Simulation summary

Be3Mg2CdSe6 (C2) / LDA / energy of mixing from BeMgSe2 and BeCdSe2 in the P-4m2 structure: -1.899 meV/atom